DFT results

Calculations on oxygen vacancy with incorporated nitrogen near the interface between amorphous HfO₂ and the amorphous InGa₃Zn₂O₈ beneath it (z = 0.2 Å into amorphous HfO₂, with z = 0 at interface 1) with HSE06 hybrid DFT (remark: one site in one model; the glass itself may hold the carrier; includes a wider rearrangement of the stack; this method missed its lab check) yield a (+5/+4) charge transition level above the VBM of amorphous InGa₃Zn₂O₈ of 1.96 eV and a (+4/+3) charge transition level above the VBM of amorphous InGa₃Zn₂O₈ of 2.47 eV.